Task: estimate the MACE-MPA-0 (machine-learned potential) result for HfTiO4 in C2/m (C2/m order with 75% unlike pairs).
Answer: E − E(C2/m order, 25% unlike pairs) -7.872 meV/atom